Computed values

Q: What does r2SCAN give for O9PbSr2Ti3 (P4/mmm) (+1% (001) biaxial strain)?
A: The elastic strain energy is 2.498 meV atom⁻¹ and the mean in-plane stress σ∥ (positive = tensile) is 3.585 GPa.

Q: What does PBEsol give for a nanosheet of Br4HgZn?
A: The E_vac − E_VBM is 6.73 eV.

Task: estimate the PBEsol result for YAH (AlO3Y).
Answer: CBM effective mass 0.40 m0

Task: estimate the MACE-MPA-0 (machine-learned potential) result for AuCuSb (P4/nmm) (remark: doubtful: it relaxed to a cell whose proportions differ from the given one's by over 8%).
Answer: Voigt–Reuss–Hill shear modulus 13.12 GPa, E_Hill 37.15 GPa, C11 82.71 GPa, C12 59.52 GPa, C13 80.12 GPa and C33 113.0 GPa

Task: estimate the MACE-MPA-0 (machine-learned potential) result for Co2GePt2Si3 (Pm) (remark: without LO-TO splitting).
Answer: maximum zone-center phonon frequency (no LO-TO splitting) 401 1/cm

Task: estimate the LDA result for GeSi (P3m1) ([1-100] axis strained uniaxially by +1%).
Answer: calculated direct gap Eg,dir 0.309 eV

Task: estimate the PBE result for O2W (P3_221) (under 9 GPa pressure).
Answer: mean density of states in a window of roughly ±0.2 eV centred on EF 0.277 states/eV per atom

Task: estimate the PBEsol result for Ti2N2O (I4/mmm).
Answer: Debye characteristic temperature from elastic data 509.3 K

Q: What does r2SCAN give for AlN6Sc2Y3 (Cm) (+0.8% (100) biaxial strain)?
A: The cell volume per atom is 12.8 Å3/atom.

Task: estimate the PBEsol result for a sheet of Ta3NbSe8.
Answer: electron work function 4.82 eV

Q: What does r2SCAN give for a nanosheet of MoTe4W (biaxial in-plane strain ε = +2%)?
A: The calculated direct gap Eg,dir is 1.078 eV.

Q: What does PBEsol give for GeSiSn2 (Pmm2) (remark: doubtful)?
A: The mean density of states in a window of roughly ±0.2 eV centred on EF is 0.082 states/eV per atom.

Task: estimate the PBEsol result for Ir2O8RuW (Pmmm) (remark: doubtful: it includes the strain energy of another functional's geometry).
Answer: enthalpy of formation -1.20 eV/atom

Q: What does PBEsol give for YbAu2In (Fm-3m) (+1.5% biaxial strain in the (111) plane) (remark: doubtful)?
A: The mean density of states in a window of roughly ±0.2 eV centred on EF is 0.375 states/eV per atom and the mean Fermi speed is 9.858 10⁵ m/s.

Q: What does PET-OMAD-S (machine-learned potential) give for Ge3N8Si3 (P-6) (+1% (0001) biaxial strain) (remark: without LO-TO splitting)?
A: The maximum zone-center phonon frequency (no LO-TO splitting) is 948 1/cm.

Q: What does r2SCAN give for CoMgTe2 (P-4m2) (remark: not the ground state)?
A: The electronic DOS g(EF) is 0.349 states/eV per atom and the mean Fermi speed is 2.216 10⁵ m/s.